Calculations on those unreacted O-H bonds that were held in place (6 per cell) around the step O-MoCl3(OH)* + H2O → O-MoCl2(OH)2* + HCl (earlier: MoCl5 binds at O-H and loses Cl as HCl, then H2O replaces the grafted group's Cl with OH, releasing HCl) on (101) surface of α-cristobalite SiO₂ with 4.9 Q³ silanols/nm² (1.6 nm² cell) with finite-field PBEsol (remark: not checked against measurements; each bond is taken as a local mode) yield a total integrated IR intensity of their stretching bands before the step (out-of-plane polarization) of 253 km/mol.